According to HSE06, a neutral F vacancy defect (next to 1 Cr) in Na2NiCrF7 (Imma, #74) (44-atom supercell, elemental reference states) (remark: not the ground state; doubtful: it includes the strain energy of another functional's geometry) has an E_form of 4.95 eV.
At the SevenNet-l3i5+D3(BJ) (machine-learned potential) level, a neutral N vacancy defect (next to 1 In and 5 Sc) in YSc4In3N8 (C2/m, #12) (32-atom supercell, elemental reference states) shows an E_form of 3.34 eV.
According to OFR2, a neutral Sn-on-In antisite in Ag8In2Sn (P-1, #2) (33-atom supercell, elemental reference states) (remark: doubtful: it includes the strain energy of another functional's geometry) has an E_form of 0.29 eV.
At the r2SCAN level, a neutral Ir vacancy (site 1 of 2) in RuIrPd (P3m1) (54-atom cell, from the pure elements) shows an E_form of 2.18 eV.
According to PBEsol, a neutral Rh vacancy defect in RhPd3Ge4 (Pm, #6) (32-atom supercell, elemental reference states) has an E_form of 1.84 eV.
According to PET-OMAD-S (machine-learned potential), a neutral Zr interstitial in Zr2NiAl8 (P4/mmm, #123) (44-atom supercell, elemental reference states) has an E_form of -0.19 eV.
According to LDA, a neutral Te vacancy defect (next to 4 Mg) in Mg3Zn3S4Te2 (P3m1, #156) (36-atom supercell, elemental reference states) (remark: doubtful: it includes the strain energy of another functional's geometry) has an E_form of 2.51 eV.
At the r2SCAN level, a neutral N vacancy (site 1 of 3) in Ti6N5 (C2/m) (33-atom cell, N-rich) shows an E_form of 3.74 eV.
According to HSE06, a neutral Ti vacancy defect in TiNi4Au (F-43m, #216) (24-atom supercell, elemental reference states) (remark: doubtful: it includes the strain energy of another functional's geometry) has an E_form of 4.61 eV.
According to PET-OMat-S (machine-learned potential), a neutral Nb-on-Mn antisite in ZrNbMn4 (F-43m, #216) (24-atom supercell, elemental reference states) has an E_form of 0.74 eV.
According to PBEsol, a neutral Mn-on-Fe antisite (site 2 of 3) in MnFe3B4 (Pmm2, #25) (32-atom supercell, elemental reference states) has an E_form of -0.20 eV.
According to PBEsol, a neutral Pd vacancy defect (site 3 of 4) in PtPd9Bi2 (P4/mmm, #123) (24-atom supercell, elemental reference states) has an E_form of 0.72 eV.